DFT results

| Formula | Space group | System | Functional | Remark | Result |
|---|---|---|---|---|---|
| a-InGaZnO₄ cooled at a rate of 3 × 10¹² K/s | - | In atom (bonded to 6 O; to 7 O without the defect; 2.60 Å from the defect) at interstitial H (charge +1; as a hydroxyl; nearest metals In at 2.6 Å, In at 2.6 Å, In at 2.6 Å, Zn at 2.7 Å and Zn at 3.0 Å) | LAK on r2SCAN geometries | such values missed their lab check, which had only other elements; a learned potential made the glass | ¹¹⁵In C_Q -151 MHz |
| a 6-atom Au cluster on Mo(110), with half a layer of O in threefold hollows (2×1) | - | lowest form found, unreacted with the surface | RPBE | the same calculation in r2SCAN+rVV10 missed its lab check; a larger cell may hold a lower, longer shape | binding energy per atom relative to isolated adatoms (positive = bound) -0.02 eV; binding energy of one atom to the rest of the adsorbed cluster, relative to an isolated adatom (positive if bound) -0.23 eV; energy per atom relative to the bulk metal 0.26 eV; average energy per atom needed to remove all atoms of the cluster from the surface to vacuum as free atoms 2.20 eV; reaction energy for dissociation into adsorbed fragments of 4 and 2 atoms -0.43 eV; reaction energy for dissociation into adsorbed fragments of 3 and 3 atoms -0.78 eV |
| 4H-SiC | P63mc | interstitial N, 4H polytype, charge -1, no free-carrier scattering, averaged over directions | HSE06 (partly with r2SCAN force constants) + T-matrix and Boltzmann transport | the same calculation in r2SCAN missed its lab check on dopants that give free carriers; the defect's scattering is probably a little low; rough, as it's largely extrapolated to long waves; from a small supercell, whose images affect the defect strongly | κ_ph (T = 300 K, n_def = 1 × 10²¹ cm⁻³) 62.8 W/mK |
| Ge | - | complex of substitutional aluminum and substitutional carbon, at the measured lattice, charge -1, C3v symmetry, local vibrational mode: the highest of 4, mainly a stretch of Al-C | r²SCAN | - | vibrational frequency in the harmonic approximation 583 1/cm; harmonic mode frequency ω (64-site supercell, Brillouin zone sampled at one point) 596 1/cm; harmonic vibrational wavenumber after ¹²C → ¹³C isotopic substitution of the defect's C 564 1/cm |
| MoP | P-6m2, No. 187 | silver substitutional on molybdenum, rich limits set by the pure elements or spontaneous vacancies, ignoring other compounds | r²SCAN | not checked against measurements | Ag impurity formation energy in the Mo-rich limit, referenced to bulk Ag 3.33 eV; Ag impurity formation energy in the P-rich limit, referenced to bulk Ag 1.92 eV |
| hydroxylated (-111) face of monoclinic-phase HfO₂ bearing 2.3 terminal and 2.3 bridging OH groups per square nanometer | - | C atom (bonded to 2 H, N and C; one of 2 alike) of intact adsorbed HNEt2, coverage 0.76 per nm² | r2SCAN ΔSCF on r2SCAN+rVV10 geometries | its lab check passed, but had no case like this | binding energy E_b of the carbon 1s level with respect to the vacuum level of the surface without adsorbates (calibrated to one measured line) 290.72 eV |
| Si(100)-(2×1), with one H on each dimer atom | - | band of the skeletal bend at C bonded to two C and O (mixed with the rock of CH3 bonded to C; C-C stretch of CH bonded to two C; the highest in wavenumber of 4 such; 2 modes per cell) at the reacting site after the step Si-H* + Ir(acac)3 → Si-Ir(acac)2* + Hacac, 1.2 nm² cell | rev-vdW-DF2 | the product may have lower forms | harmonic band position averaged over modes with intensities as weights 919 1/cm |
| OH-terminated GaN(0001) with H₂O replacing OH on one in four of the top Ga atoms | - | surface O atom (bonded to Mo of the adsorbate; accepting an H bond from O; 1.6 Å above the adsorbate-free surface's top heavy atom) beside reacted MoF6 (turned into F6MoO (with O from the slab, on Ga)), coverage 0.95 per nm² | r2SCAN+rVV10 | the slab has an unscreened polarization field; the surface is metastable, as it has a lower form; other products may be lower | bond length between surface O and adsorbate Mo 1.67 angstrom; accepted H-bond length (H···acceptor, O donor) 1.83 angstrom |
| N solute diffusion along the fcc-Ir Σ7 (321)/[-111] symmetric tilt GB | - | - | RPBE | the same calculation in r2SCAN missed its lab check | activation energy for diffusion along [-111] (including any defect formation energy) 0.90 eV; activation energy for diffusion along [1-45] (including any defect formation energy) 1.11 eV; minimum activation energy over directions, referenced to bulk diffusion -1.10 eV; difference between grain-boundary and bulk activation energies plus segregation energy (lowest-barrier direction) -2.10 eV |
| silicon-rich hydrogenated amorphous silicon nitride (SiN:H) with 13% H (modelled as Si52N56H16) | - | reaction Si-Si + H2 → Si-H + H-Si of one molecule with one Si-Si bond, at one 2.37 Å bond picked as typical, with the attacked Si bonded to 1 H, 2 N and 1 Si, and the leaving Si to 2 N and 2 Si at angles of 105°, 115° and 124° to the bond | r2SCAN+rVV10 | the glass is a bond-switching model | zero-point contribution to the precursor-state energy (referenced to the gas-phase molecule and pristine glass) 0.20 eV; reaction-energy zero-point correction ΔZPE (free gas and pristine glass as reference) 0.24 eV |
| Q³ α-cristobalite SiO₂(101) surface (4.9 SiOH nm⁻²) | - | band of the C-C stretch of CH3 bonded to C (mixed with the rock of CH3 bonded to C; one mode per cell) at the reacting site before the step O-Ru(EtCp)* + N2H4 → O-Ru(NHNH2)* + EtCpH (earlier: Ru(EtCp)(dmpd) binds at O-H and loses dmpd as Hdmpd; dmpd = 2,4-dimethylpentadienyl), 1.6 nm² cell | GGA-PBEsol | not checked against measurements; another conformer than in r2SCAN+rVV10; rough, from few k-points | integrated IR absorption intensity per cell, summed over both in-plane polarisations 3.1 km/mol |
| F/AlN(0001) at θ = 0.75 F per surface Al | - | surface Al atom (bonded to 3 N, and to P of the adsorbate; 1.7 Å below the adsorbate-free surface's top heavy atom) beside intact adsorbed PH3, coverage 1.00 per nm² | HSE06 ΔSCF on r2SCAN+rVV10 geometries | its lab check passed, but had no case like this; the slab has an unscreened polarization field; the slab's own field lowers the top's lines by roughly 0.55 eV against the substrate's; a bond of the surface opens | ΔBE(Al 2p3/2) vs. the substrate peak 0.01 eV |
| indium gallium oxide (amorphous, 1 In per 5 Ga) | - | O atom (neighbours Ga at 1.82 Å (which has 4 O), Ga at 1.92 Å (5 O), Ga at 2.02 Å (5 O)), defect-free, quenched sample 8, 1 eV broadening, energy scale calibrated to ZnO's measured peak | LAK with a full core hole on r2SCAN geometries | such values missed their lab check; a learned potential made the glass | oxygen K-edge photoabsorption onset (defined by σ reaching 0.25 Mb) 532.51 eV; center of mass of the O K-edge XAS spectrum between 528 and 548 eV 539.04 eV; O K-edge XAS peak position (1st of 3 peaks) 534.2 eV; O K-edge absorption peak energy (2nd of 3 peaks) 539.8 eV; O K-edge photoabsorption peak location (no. 3 of 3) 546.4 eV |
| TiN | Fm-3m, No. 225 | open step edge running parallel to [11-2] on Ti-terminated (111) terraces, unreconstructed, one layer high, from the vicinal (243) surface with terraces 8.9 Å wide, second lowest-energy edge termination in PBEsol at midway chemical potentials, whose least coordinated atom is Ti with 2 neighbours, stoichiometric, for the Ti atom with 2 neighbours within 2.53 Å | GGA-PBEsol | - | outward displacement from the bulk position normal to the vicinal surface -0.19 angstrom; average relative bond-length change Δd/d_bulk -7.2 %; centroid of the occupied d-projected DOS with respect to E_F -2.16 eV |
| W | Im-3m, No. 229 | ordered alloy formed by replacing 1 out of every 16 W atoms with Li, neutral W15Li cell of symmetry Pm-3m, in tension along [100], other stresses relaxed | r²SCAN | - | E_strain at tensile strain ε = 1% 1.8 meV/atom; E_strain at tensile strain ε = 2.5% 10.9 meV/atom; E_strain at tensile strain ε = 5% 40.9 meV/atom; E_strain at tensile strain ε = 7.5% 86.0 meV/atom; E_strain at tensile strain ε = 10% 141.0 meV/atom; E_strain at tensile strain ε = 12.5% 201.6 meV/atom |
| α-NbO2 | I41/a | F on O's site, on the 16f site with 3 Nb neighbours at a mean 2.08 Å | r²SCAN | - | fluorine Bader net charge at a total defect charge of +1 -0.78 e |
| reaction Sc(Me-amd)Cp2* → Sc(Me-amd)(Cp)* + (Cp)* on Al/Sc-terminated Al3Sc(111) precovered with 2.0 (Cp) per nm² | - | 2.03 nm² cell, Me-amd: N,N'-dimethylacetamidinate | harmonic transition-state theory on optB88-vdW//rev-vdW-DF2 | the same calculation in rev-vdW-DF2 missed its lab check on clean surfaces' barriers; the path may rise further; only an estimate, as no saddle converged; may be too fast, as any rise to the separated fragments isn't counted | log10(k_f/s⁻¹) at 200 °C 4.6; log10(k_f/s⁻¹) at 300 °C 5.9; log10(k_f/s⁻¹) at 400 °C 6.7 |
| reaction Ru(MeCp)2* → Ru(cyclo[C(CH2)CHCHCHCH])(MeCp)* + H* on Ru(0001) precovered with 7.5 CO per nm² | - | 1.59 nm² cell | harmonic transition-state theory on RPBE//rev-vdW-DF2 | may be too fast, as any rise to the separated fragments isn't counted; the reactant is unbound in this method, so this means little | log10(k_f/s⁻¹) at 200 °C 8.8; log10(k_f/s⁻¹) at 300 °C 9.4; log10(k_f/s⁻¹) at 400 °C 9.9 |
| bare WC(0001), ending in W | - | ordered monolayer of the phosphonic acid C6H7O3P (R-PO(OH)2 → RPO3H* + ½ H2, R = phenyl), 3.42 molecules per nm², 1 per cell | rev-vdW-DF2 | this kind of calculation missed its lab check; such changes were mostly too negative | Φ_coated − Φ_uncoated -2.75 eV |
| indium zinc oxide (amorphous, 1 In per 2 Zn) | - | Zn atom (bonded to 4 O; 2.75 Å from the defect) at interstitial H (charge -1; as a hydroxyl; nearest metals Zn at 2.4 Å, Zn at 2.4 Å, In at 2.6 Å, In at 2.7 Å and Zn at 2.7 Å) | LAK on r2SCAN geometries | such values missed their lab check; a learned potential made the glass; it may ionize in a larger cell; metals trap two of the electrons, and in HSE06 such forms are almost never as stable as charge +1; includes a lasting rearrangement of the glass | ⁶⁷Zn quadrupole coupling C_Q (eQV_zz/h) -21.3 MHz |
| bilayer of MoSiGeN4 (N-Si-N-Mo-N-Ge-N from the bottom) on WSi2N4 in AbBcBbA BaAcAaB stacking | - | sites lettered from the bottom, anions in capitals, strained to a common lattice | HSE06-D3(BJ) on r2SCAN+rVV10 geometries | not checked against measurements | out-of-plane potential difference (top minus bottom, in vacuum) -582.5 mV |
| Al(N(CH3)2)3 adsorbed on Al/Ni-terminated NiAl(110) precovered with 3.0 CH2CHCH2 per nm² | - | 1.64 nm² cell | optB88-vdW//rev-vdW-DF2 | the same calculation in rev-vdW-DF2 missed its lab check on clean surfaces; the layer rearranges into a higher form than its reference, and a lower one may exist | energy of adsorption (negative = exothermic) -2.28 eV; change in adsorbate binding energy from the clean surface (positive = weakened, negative = strengthened) 0.41 eV |
| Si2N2O | Cmc21 | interstitial Ni, in the lowest form on its migration path | HSE | a rival form or path lies close; the supercell may bias an open shell's anisotropy; not checked against measurements | lowest principal value of the defect elastic dipole, q = +1, Fermi energy at the valence-band maximum (expansion positive) -5.0 eV; intermediate principal double-force moment of the defect (elastic dipole, positive = expansive), charge +1, Fermi level at the top of the valence band -3.3 eV; most positive principal value of the elastic dipole tensor for charge state +1, Fermi level pinned at the VBM (positive for an expansive defect) -0.9 eV |
| F-decorated V_O near the interface of Al-doped HfO₂/SiO₂ on Si(001) | - | 0.5 Å into the amorphous SiO2 from interface 2, the first interface of SiO2 with HfO2 | HISS | one site in one model; not checked against measurements | detachment energy of fluorine as a free atom, with the charge state staying at 0 3.49 eV |